Computed values

- gaseous TaCl4(NSi2H6), name: tetrachloro(disilylamido)tantalum: binary-encounter-Bethe (BEB) theory on Hartree-Fock orbitals with an ωB97M-V threshold (remark: not checked against measurements) ionization rate constant K_iz for Maxwellian electrons at T_e = 2 eV 3.3e-16 m³/s, ionization rate constant K_iz for Maxwellian electrons at T_e = 3 eV 3.5e-15 m³/s
- solid Li(C12H25Si2)(tmeda) (C12H25Si2 has SMILES C[Si](C)(C)C1=C[C-]([Si](C)(C)C)CCC1), molecular crystal, space group Pna21, 4 formula units per primitive cell, an ordered model of a disordered crystal: r²SCAN-D4//rev-vdW-DF2 (remark: the same calculation in rev-vdW-DF2 missed its lab check on differences between like compounds) energy of sublimation in the static-lattice approximation 111.8 kJ mol⁻¹, enthalpy of sublimation at 298 K, estimated as the static sublimation energy minus 2RT 106.8 kJ mol⁻¹, ΔE_disp (D4 part of the static sublimation energy) 77.4 kJ mol⁻¹
- rutile GeO2 (P42/mnm) doped with Ta on 2.08% of the Ge sites (7.5×10²⁰ cm⁻³), periodic array of neutral dopants, at the undoped r2SCAN lattice: DFT-r2SCAN (remark: the same calculation in HSE06 missed its lab check; dopant states pin the Fermi level, so the carrier count is an estimate) relative SOC correction to m_opt for the undoped host with rigid bands at the same electron concentration n 0.0 %
- monoclinic ZrO2 (space group P2_1/c), complex of a La-on-Zr substitution and a Ta-on-Zr substitution, charge 0: DFT-r2SCAN q_Bader(Zr) for one atom 4.5 Å from the defect center 2.66 e, q_Bader(Zr) for one atom 4.7 Å from the defect center 2.65 e
- amorphous In-Ga oxide (In:Ga = 2:1), Ga atom (bonded to 4 O; to 5 O without the defect; 2.15 Å from the defect) at an O vacancy (charge +2; the missing O was bonded to 2 In and 2 Ga; nearest metals In at 2.1 Å, Ga at 2.2 Å, In at 2.2 Å, Ga at 2.5 Å and Ga at 3.7 Å): DFT-r2SCAN (remark: such values missed their lab check; a learned potential made the glass) ⁷¹Ga C_Q 19.4 MHz, η_Q 0.35
- amorphous Ga2O3, O atom (bonded to 3 Ga at 1.81 to 1.96 Å), defect-free, quenched sample 8: r²SCAN with semicore states (remark: such values missed their lab check; a learned potential made the glass) electric quadrupole coupling constant C_Q of the O-17 nucleus 5.83 MHz
- OH⁻-induced cleavage of the Si-C bond of Si(OH)3-CF3 in water (cluster model of an as-deposited or plasma-treated low-k film), 3 further explicit waters, etchant at 1 mol/L, associative path: r²SCAN-D4/SMD//B3LYP-D4 (remark: this method missed its lab check; the change with temperature is unreliable) log10(k_Eyring/s⁻¹) per bond at 80 °C with 1 mol/L etchant 5.5
- reaction SiH3CH3* → SiH2CH3* + H* on Si-terminated CoSi2(111) precovered with 2.7 Me-amd per nm², 1.49 nm² cell, Me-amd: N,N'-dimethylacetamidinate: optB88-vdW//rev-vdW-DF2 (remark: the same calculation in rev-vdW-DF2 missed its lab check on clean surfaces' barriers; the layer has a lower arrangement that the search missed; counts from the reactant's rearranged layer; the top may be too high, as its layer is in a higher form than the reactant's) apparent activation energy relative to the gas-phase reactant 0.53 eV
- a single F adatom on Rh(110): DFT-PBEsol minimum adatom–Rh distance at the TS of the lowest-barrier hop 1.92 Å, height above the topmost atom of the clean surface at the saddle point of the lowest-barrier hop 1.91 Å, net Bader charge at the saddle point of the lowest-energy hopping path -0.58 e, size of the adatom's Hirshfeld spin moment at the activated state of the easiest hop 0.00 μB
- single iridium atom in place of Ti in the top plane of the Si/Ti-terminated C54 TiSi2 (131) surface, axes a < b < c: BEEF-vdW on rescaled rev-vdW-DF2 geometries (remark: the same calculation in rev-vdW-DF2 missed its lab check on pure metals) substitution energy E_sub (Ir on the Ti site, elemental solid reference states) -0.77 eV, segregation energy relative to the equivalent site 4.6 Å below the surface (negative if this site is favored) -1.20 eV
- first intermediate in the aqueous cleavage of the Si-Ge bond of Si(OH)2-Ge on an edge of a ten-atom cage cut from silicon and capped with H, as on a (100) face, with Si elsewhere (a cluster model of SiGe) by F⁻, 3 further explicit waters, etchant at 1 mol/L, associative path; at this point: adduct: ωB97M-V/SMD//B3LYP-D4 Si–Ge(leaving group) Wiberg bond index 0.38, net atomic charge of the silicon centre from intrinsic atomic orbitals 1.47 e, partial charge on the leaving germanium from intrinsic atomic orbital analysis -0.39 e, Wiberg bond index of the newly formed Si–F bond 0.51
- a free-standing (001) film of 6 cation layers cut from polar orthorhombic (Pca21) HfO2, polar axis c, with 4 H2O taken up on each face per 26 Å² cell, faces named by its polarization as cut: HSE06 on r²SCAN+rVV10 geometries (remark: not checked against measurements; the film left that phase as it relaxed, and what it became depends on the search; some molecules are loosely bound and turn easily; sensitive to the arrangement of H; the k-mesh can miss a band edge) ionization energy of the negative polar surface 7.39 eV, electron affinity (EA) on the face with negative polarisation charge 2.63 eV